* HfZrO4 [Pc], Mg on Hf's site next to Sr on Hf's site, polar orthorhombic phase, Hf and Zr in alternate (001) planes, charge -1, spin 1/2, about C1 symmetry, nucleus: Zr with 7 O at 2.04 to 2.50 Å, 3.46 Å from the atom with the most spin: r2SCAN on HSE06 geometries (remark: this charge is never the stable one; the isotropic part is numerically unsure by about 3 MHz; the isotropic part lacks core polarization; in a test radical the isotropic part was over 25% off the all-electron value) isotropic ⁹¹Zr HFCC 5.02 MHz
* m-zirconium oxide, Ta substituting for Zr complexed with La substituting for Zr (Ta_Zr–La_Zr), charge +1, spin 1/2, about C1 symmetry, nucleus: Zr with 7 O at 2.01 to 2.38 Å, 2.22 Å from the atom with the most spin: HSE06 (remark: hardly checked against measurements for such a metal; a lower, rearranged state exists; the isotropic part is numerically unsure by about 3 MHz; the isotropic part lacks core polarization) isotropic ⁹¹Zr HFCC 2.04 MHz